Simulation summary

[optB88-vdW//rev-vdW-DF2] decomposition of surface-bound Si3H8 to surface-bound SiH3SiH2SiH2 and H on Si-terminated IrSi(011) (b < a < c) bearing an Si precoverage of 7.6 per nm², surface cell area 1.57 nm² (remark: the same calculation in rev-vdW-DF2 missed its lab check on clean surfaces' barriers): reaction barrier measured from the adsorbed reactant = 0.51 eV, reverse barrier height, Eb,rev, from products at infinite separation on the surface = 1.53 eV, transition-state energy referenced to the vapour-phase reactant = -0.17 eV
[r²SCAN] dinickel silicide (space group Pnma, No. 62), manganese diffusion by exchange with a vacancy, Ni-site species + V_Ni pair, cell setting b < a < c, chemical-potential range cut off by elemental precipitation or spontaneous vacancies, stability against other compounds not imposed (remark: this method missed its lab check; diffusion in real samples may be far faster): Q with thermal equilibrium vacancies (Ni-rich limit) = 2.49 eV, Q with thermal equilibrium vacancies (Si-rich limit) = 1.70 eV
[r2SCAN+rVV10] Br-covered CoSi2(111), Si-Co-Si trilayer terminated (0.9 Br per nm², starting from the bare surface), 1.10 nm² surface cell (remark: from a provisional projection): mean ICOHP(Br–Co) for added Br with 1 Co and 1 Si neighbours = -1.16 eV, mean Br–Co BO from ICOBI for added Br bound to 1 Co and 1 Si = 0.22, mean Si–Br ICOHP for added Br bonded to 1 Co and 1 Si = -4.64 eV, mean Si–Br bond order ICOBI for added Br bonded to 1 Co and 1 Si = 0.65
[LAK on r2SCAN geometries] amorphous ternary oxide containing gallium and zinc in a mole ratio of 1 to 1, O atom (bonded to 1 Ga and 3 Zn; to 2 Ga and 2 Zn without the defect; 4.00 Å from the defect) at an O vacancy with one H 3.9 Å away (charge -1; as H on metal; the missing O was bonded to 3 Ga; the metals nearest to the vacant site are Ga at 1.3 Å, Ga at 1.5 Å, Zn at 1.8 Å, Zn at 3.2 Å and Zn at 3.3 Å) (remark: such values missed their lab check; a learned potential made the glass; metals trap two of the electrons; the sign means little, as η is near 1): ¹⁷O quadrupolar coupling constant C_Q = -2.50 MHz